First-principles data

crystal; symmetry; case; method; mean atomic volume [Å^3/atom]
NbCo3Al2; P4/mmm, No. 123; -; DFT-r2SCAN; 12.1
Lu6O3N2; C2/m, No. 12; -0.75% biaxial strain in the (100) plane; DFT-PBEsol; 13.8